Simulation summary

formula  system  functional  remark  result
amorphous Ga-Zn-O with Ga:Zn = 1:1  O atom (bonded to 1 Ga and 2 Zn; 3.64 Å from the defect) at an O vacancy (charge +2; the missing O was bonded to 3 Ga; nearest metals Ga at 1.8 Å, Ga at 2.2 Å, Ga at 2.5 Å, Zn at 2.9 Å and Zn at 3.8 Å)  r2SCAN meta-GGA  such values missed their lab check; a learned potential made the glass; includes a lasting rearrangement of the glass  C_Q(¹⁷O) 5.61 MHz; EFG asymmetry parameter η 0.30
4H-SiC  substitutional Cl impurity at the C site adjacent to a substitutional B impurity at the C site, 4H polytype, charge +1, spin 1/2, on the hexagonal site of C and the quasi-cubic site of C, about Cs symmetry, nucleus: C with 4 Si at 1.88 Å, 4.36 Å from the atom with the most spin  HSE06 hybrid DFT  -  isotropic ¹³C hyperfine coupling constant 19.9 MHz; axial component b of the carbon-13 hyperfine tensor (A∥ = a + 2b) 1.73 MHz; spin density integrated over the atom's Voronoi cell 0.018 electrons; s-orbital spin population in the atom's PAW sphere 0.003 electrons; PAW-sphere p spin population of the atom 0.009 electrons
aminated monoclinic HfO2(001), with 3.8 bridging NH2 and 3.8 bridging OH per nm², then modified (added HF: 5.7 per nm²)  recoil ejection of F from the surface, kick along the outward normal to the F atom, which has 1 F-Hf bond to the surface and lies 2.32 Å below the highest atom, 1.06 nm² cell at 0 K, one trajectory after a recoil of 8.616 eV  r2SCAN molecular dynamics  the fragment may still share charge with the slab where its flight was stopped  out-of-plane kinetic energy of the fluorine atom at 47.23 fs 4.11 eV; out-of-plane kinetic energy of the fluorine atom at 54.31 fs 3.81 eV; out-of-plane kinetic energy of the fluorine atom at 63.16 fs 3.47 eV; out-of-plane kinetic energy of the fluorine atom at 70.66 fs 3.25 eV; out-of-plane kinetic energy of the fluorine atom at 79.66 fs 3.02 eV
reaction Ru(C6H6)(chd)* → Ru(chd)* + C6H6* on Al-terminated RuAl(100) precovered with 1.9 CH3CH(CH2)CH3 per nm²  1.61 nm² cell, chd: 1,3-cyclohexadiene  RPBE//rev-vdW-DF2  only an estimate, as no saddle converged; it binds differently on the clean surface; the clean surface's value is doubtful  change in transition-state energy from the clean surface, with both energies relative to the gas 0.44 eV